Computed values

the gas-phase dissociative ionization e⁻ + BH3(py) → BH3 + pyridine⁺ + 2 e⁻, py: pyridine by ωB97M-V//ωB97X-D3(BJ) (remark: not checked against measurements) -> thermochemical threshold energy at 0 K 10.46 eV
second transition state in the aqueous cleavage of the Ge-H bond of Ge(SiH3)2(OH)-H (a cluster model of SiGe) by HF, 3 further explicit waters, etchant at 1 mol/L, associative path; at this point: Ge-H breaks and 4 H transfers by B3LYP-D4/C-PCM -> Ge-H distance (bond to the leaving group) 1.849 Å, magnitude of the imaginary frequency 901 cm-1
Al(Me-amd)(CH3) adsorbed on Al-terminated θ-CuAl2(001) precovered with 8.2 N per nm², 1.46 nm² cell, Me-amd: N,N'-dimethylacetamidinate by optB88-vdW//rev-vdW-DF2 (remark: the same calculation in rev-vdW-DF2 missed its lab check on clean surfaces; the surface itself rearranges; the search may have missed a lower arrangement of the layer; may include a further rebuilding of the surface) -> formation energy (against Al(s), CH4(g), NH3(g) and H2(g)) 1.28 eV
gaseous MoCl3(NCMe), name: (acetonitrile)trichloromolybdenum by ωB97X-D3(BJ) -> Hirshfeld charge on the Mo atom 0.54 e, least positive Hirshfeld charge on one Cl atom -0.27 e, most positive Hirshfeld charge on one Cl atom -0.25 e, Hirshfeld charge on the acetonitrile ligand 0.22 e, Hirshfeld spin population on the Mo atom 2.50, Hirshfeld spin population on each Cl atom 0.13
gaseous Ru(CO)3(tBu-dad)⁺, doublet, cation of: tricarbonyl(1,4-di-tert-butyl-1,4-diazabutadiene)ruthenium by ωB97X-D3(BJ) -> largest C-Ru-N angle 168 degrees, N-Ru-N angle 78 degrees
gas-phase reaction cyclo[CH(CH3)CH2CH2CH2CH2CH2] → cyclo[CH2CH2CH2CH2CH2CH] + CH3 by PBE0-D3(BJ) -> reaction enthalpy at 298 K 359.3 kJ/mol, reaction entropy at 298 K and 1 bar 178 J/(mol K)
(001)-oriented SnF₄ surface, ligand transfer F* + SiHCl(CH3)2 → Cl* + SiHF(CH3)2, which hands Cl to a top Sn atom (originally bonded to 6 F), cell area 1.65 nm² by ωB97M-V//r²SCAN+rVV10 (remark: not checked against measurements) -> adsorption energy before reaction (negative if bound) -0.42 eV, reaction energy (from the separated reactants to the separated products) -0.74 eV, reaction energy (from the separated reactants to the adsorbed products, before desorption) -1.28 eV, desorption energy of the gaseous product 0.54 eV
amorphous Si2N2O with 1.7 NH2, 3.4 OH and 3.4 NH per nm², Mo(CO)6 adsorbed, 1.18 nm² cell by transition-state theory on rev-vdW-DF2//r²SCAN+rVV10 (remark: not checked against measurements; one patch of a glass that a learned potential made; the slab has a lower form) -> log10 of the rate constant of molecular desorption in s⁻¹ (150 °C) 12.4